Simulation summary

According to RPBE ΔSCF on r2SCAN+rVV10 geometries, a surface Cu atom (bonded to 9 Cu, and to C of the adsorbate; level with the adsorbate-free surface's top heavy atom; one of 3 alike) beside reacted (3-dimethylaminopropyl)dimethylindium (split into C6H15InN (on Cu) and CH3 (on Cu)) on bare Cu(111) surface (coverage 1.14 per nm²) (remark: its lab check passed, but had no case like this; other products may be lower) has a core-level Cu 2p3/2 binding energy (from the Fermi level, calibrated to one measured line) of 932.66 eV and a core-level Cu 2p3/2 binding-energy shift (relative to the substrate's own line) of -0.15 eV.